Simulation summary

Mo$_2$SiP (space group P$\bar{6}$m2, hexagonal) / PET-MAD-S 1.6 (machine-learned potential) / formation energy per atom: -0.53 eV/atom
FeSi-type ruthenium monosilicide / LDA / formation energy per atom: -0.67 eV/atom; vs observed: RuSi (phase not stated): formation enthalpy = -84.5 kJ/mol (298 K)